Simulation summary

## CsK2Cr3Te6 (C2/m)
r2SCAN meta-GGA results
incompressibility: 35 GPa

## Ta4Pt5Ge5 (P1), point defect Bi_Ge (9-fold site), substituted fraction x = 1/10
vdW-DF3-opt2 results
remark: doubtful: it includes the strain energy of another functional's geometry
substitution energy: 1.92 eV

## Ta3NbV2C6 (P3m1), neutral C vacancy (site 1 of 6), 48-atom cell, from the pure elements
MS-PBEl results
remark: doubtful: it includes the strain energy of another functional's geometry
energy of formation: 0.24 eV

## H4CoO2Br2 (C2/m)
HSE06 hybrid DFT results
calculated E_gap (HOMO-LUMO): 4.021 eV
max. atomic spin moment m_s: 2.619 μB

## Ti2CoCu3Al2 (Pm)
r2SCAN meta-GGA results
ΔE_f: -0.17 eV atom⁻¹

## FeCo7 (Fm-3m), point defect Al_Fe, substituted fraction x = 1/4
PBEsol+DMFT results
largest lasting magnetic moment of any d shell in the paramagnetic regime: 2.006 μB
largest unscreened (instantaneous) d-shell local moment: 2.480 μB

## Pt2GeBi (Pbcm)
PET-MAD-S 1.6 (machine-learned potential) results
average volume per atom: 20.0 A^3/atom

## (10-10)-oriented Ti2TaZn6 surface (P6/mmm), film 12.6 angstroms in thickness
r2SCAN meta-GGA results
average distance from each atom to its closest neighbor: 2.570 Å
extent of the slab's atomic coordinates along the surface normal: 10.79 Å
smallest interatomic separation: 2.418 Å

## Co6Pd (P-3m1)
r2SCAN meta-GGA results
density of states within about 0.4 eV of the Fermi energy: 0.770 states/eV per atom
spin polarization ratio near the Fermi energy: -65.80 %
max. atomic spin moment m_s: 1.906 μB

## (001)-oriented CsI4 surface (P21/c), film 20.4 angstroms in thickness
r2SCAN meta-GGA results
E_vac − E_CBM: 3.63 eV

## NiPS (P21/c), (100) surface, 11.0 Å film
DFT (PBEsol) results
E_vac − E_F: 5.03 eV

## (110)-oriented Zr4CN3 surface (P4/mmm), film 6.9 angstroms in thickness
DFT (PBEsol) results
remark: doubtful
density of states within about 0.2 eV of the Fermi energy: 0.224 states/eV per atom

## BeZn4S3Te2 (R3m)
r2SCAN meta-GGA results
calculated electronic band gap: 0.97 eV

## (11-20)-oriented CaAlAsO surface (P63mc), film 3.9 angstroms in thickness
r²SCAN+D3(BJ) results
calculated minimum direct band gap: 2.760 eV

## Ta10W (C2/m), (001) surface, 6.2 Å film
HSE06 hybrid DFT results
calculated electronic band gap: 0.00 eV

## BaMgO2 (P3121)
mBEEF results
average volume per atom: 17.0 A^3/atom

## In5GaP5Sb (Pmm2), neutral point defect V_P (site 4 of 5), calculated in a cell of 24 atoms
HSE06 hybrid DFT results
remark: doubtful
total spin magnetic moment of the cell: 0.250 μB
max. atomic spin moment m_s: 0.040 μB

## (010)-oriented Sc3RhGaAl2Sn2 surface (Amm2), film 6.0 angstroms in thickness
r²SCAN+rVV10 results
specific surface energy: 1.30 J m-2

## Au4InSb (P2/c), neutral point defect In_Au (site 2 of 2), vs. pure elements, 24 atoms/cell
DFT (PBEsol) results
energy of formation: 0.15 eV

## LiTaCoAl (F-43m)
PET-OMat-S (machine-learned potential) results
polycrystalline longitudinal elastic wave velocity v_l: 5.650 km s⁻¹
polycrystalline transverse sound velocity: 3.293 km s⁻¹
Debye temperature (elastic): 460.8 K

## (11-20)-oriented La2RhPtP2 surface (P-6m2), film 6.2 angstroms in thickness
r2SCAN meta-GGA results
density of states within about 0.2 eV of the Fermi energy: 0.695 states/eV per atom

## (110)-oriented Ti3CrRu4 surface (P4/mmm), film 6.4 angstroms in thickness
DFT (PBEsol) results
net magnetic moment μ: 0.17 μB/atom

## TiSn2S2Se4 (Cm), point defect P_Se (site 1 of 4), substituted fraction x = 1/12
r²SCAN+D3(BJ) results
substitution energy: 1.97 eV

## ordered Cs1.5Na1.5As (R-3m), neutral point defect V_Cs (13-fold site), calculated in a cell of 32 atoms
DFT-LDA results
remark: doubtful: the moment doesn't fit the electron count, so bands are partly filled on this k-mesh
total spin magnetic moment of the cell: 0.785 μB
max. atomic spin moment m_s: 0.062 μB

## Ta3Al2C (P4132)
r2SCAN meta-GGA results
ΔE_f: -0.55 eV atom⁻¹

## Ga2Al2BP5 (Cm)
WC results
median optical excitation energy: 4.553 eV

## omega-WB2, point defect Co_W, substituted fraction x = 1/16
PET-OMat-S (machine-learned potential) results
substitution energy: 0.86 eV

## Bi3TeSe3 (P21/m), point defect Pb_Bi (next to 4 Se and 2 Te), substituted fraction x = 1/12
r2SCAN meta-GGA results
cell parameter a: 9.239 Å
unit-cell parameter b: 4.158 Å
c-axis lattice parameter: 12.01 Å
mean dopant-site bond length (CN = 6): 3.150 Å
relative variation of the volume per atom: -0.068 %

## La2CuGa4Al3 (C222), In substituting for Al (5-fold site), 1 in 9
r2SCAN meta-GGA results
substitution energy: 0.33 eV

## Ca10PbSb5 (C2/m), near configuration
r2SCAN meta-GGA results
minimum Pb–Pb separation: 4.167 Å

## (11-20)-oriented Cu3Al4 surface (R3m), film 5.5 angstroms in thickness
DFT-LDA results
remark: doubtful: the cells may differ in a second way, such as a distortion that only some of them made, so their differences needn't come from the stated change
E_vac − E_F: 4.37 eV

## TaZn3 (P63/mmc)
SevenNet-l3i5 (machine-learned potential) results
ΔE_f: -0.01 eV atom⁻¹